{"compound": "bismuth scandium oxide (Bi₃ScO₆)", "space_group": "R-3", "system": "Sn-for-Bi substitution (Sn_Bi)", "method": "HSE", "transition level above valence band (+1/-1) [eV]": 2.18, "transition level below conduction band (+1/-1) [eV]": 1.28}